First-principles data

compound	system	method	isotropic ¹⁴N hyperfine coupling a [MHz]	axial ¹⁴N hyperfine coupling b (A∥ = a + 2b) [MHz]	quadrupole coupling eQVzz/h of ¹⁴N [MHz]	net spin on the atom (in its Voronoi cell) [electrons]
β-Si3N4	Ti interstitial, charge +2, spin 1, about S6 symmetry, nucleus: N with 3 Si at 1.70 to 1.73 Å, 4.47 Å from the atom with the most spin, mean of 6 alike	PBEsol on HSE06 geometries	0.46	0.12	-2.22	0.002